Simulation summary

Experiment gives KIO3 (P1) a formation enthalpy of -508.4 kJ/mol (298 K). We ran PBEsol+D3(BJ) on rhombohedral KIO<sub>3</sub> (R3m starting geometry) and found that its formation energy is -1.1 eV per atom.